First-principles data

W in place of Ti at the interface of C49-TiSi2(131) on Si(111), 0.65×10¹⁴ per cm² by DFT (r2SCAN) (remark: an idealized interface; this method failed its lab check) → segregation energy referenced to the C49-TiSi₂ interior (negative favours the interface) -1.22 eV, change in n-type Schottky barrier height (doped − undoped) -0.02 eV
PtSi(001) contact to Si(001) with sulfur substituted for silicon at the interface, sheet concentration of 0.84×10¹⁴ atoms/cm² by hybrid DFT (HSE06) (remark: another sort of site lies lower; the reference site may not be converged; an idealized interface; the same calculation in r2SCAN failed its lab check) → solute segregation energy ΔE_seg referenced to a bulk-like site in Si -2.20 eV, bulk-to-interface segregation energy ΔE_seg (PtSi bulk reference) -2.93 eV, partition energy in PtSi relative to Si 0.73 eV
Cu as an interstitial at the interface of GaP on Si(001), 1.69×10¹⁴ per cm² by hybrid DFT (HSE06) → solute segregation energy ΔE_seg referenced to a bulk-like site in Si 0.01 eV, bulk-to-interface segregation energy ΔE_seg (GaP bulk reference) -0.68 eV, partition energy in GaP relative to Si 0.69 eV
Sn_Si at the C49-TiSi₂(010)/Si(001) interface, sheet concentration of 0.84×10¹⁴ atoms/cm² by DFT (r2SCAN) (remark: the contact is strongly strained; an idealized interface; this method failed its lab check) → solute segregation energy ΔE_seg referenced to a bulk-like site in Si -0.28 eV, segregation energy referenced to the C49-TiSi₂ interior (negative favours the interface) -1.52 eV
platinum atom replacing aluminum at the interface between Al(001) and the Si(001) substrate, sheet concentration of 0.42×10¹⁴ atoms/cm² by DFT (r2SCAN) (remark: the contact is strongly strained; an idealized interface; this method failed its lab check) → solute segregation energy ΔE_seg referenced to a bulk-like site in Al -0.40 eV
Sn in place of Si at the interface of NiSi2(110) on Si(110), 1.59×10¹⁴ per cm² by DFT (r2SCAN) (remark: an idealized interface; this method failed its lab check) → solute segregation energy ΔE_seg referenced to a bulk-like site in Si -0.17 eV, bulk-to-interface segregation energy ΔE_seg (NiSi₂ bulk reference) -0.82 eV, partition energy in NiSi₂ relative to Si 0.65 eV, change in n-type Schottky barrier height (doped − undoped) -0.05 eV
Sn_Si at the TiSi(111)/Si(001) interface, sheet concentration of 0.56×10¹⁴ atoms/cm² by DFT (r2SCAN) (remark: an idealized interface; this method failed its lab check) → solute segregation energy ΔE_seg referenced to a bulk-like site in Si -0.51 eV, bulk-to-interface segregation energy ΔE_seg (TiSi bulk reference) -1.81 eV, change in n-type Schottky barrier height (doped − undoped) -0.01 eV
interfacial Si on Ge lattice sites at the Al(001)/Ge(001) contact, sheet concentration of 1.55×10¹⁴ atoms/cm² by DFT (r2SCAN) (remark: an idealized interface; this method failed its lab check) → solute segregation energy ΔE_seg referenced to a bulk-like site in Ge 0.02 eV, change in n-type Schottky barrier height (doped − undoped) 0.00 eV